monoclinic TiPd2O6 in P21/m (temperature: 300) was studied in DFT-HSE06, where its lattice thermal conductivity along c at 300 K by the Boltzmann equation in HSE06 equals 8.96 W/(m K).
Within DFT-HSE06, hexagonal Mo3IrLiO8 in P63mc (temperature: 300) is found to have a lattice thermal conductivity along c at 300 K by the Boltzmann equation in HSE06 of 23.68 W/(m K).
TlCu3Sc2S5 in Cmcm (temperature: 300) was studied in DFT-HSE06, where its lattice thermal conductivity along c at 300 K by the Boltzmann equation in HSE06 equals 0.98 W/(m K).
tetragonal magnesium germanium nitride in I-42d (temperature: 300) was studied in DFT-HSE06, where its lattice thermal conductivity along c at 300 K by the Boltzmann equation in HSE06 equals 72.49 W/(m K).